{"formula": "CaAg₂Ge₂", "sg": "No. 139", "case": "(112)-oriented surface", "xc": "DFT-PBEsol", "surface energy [J/m²]": 0.9}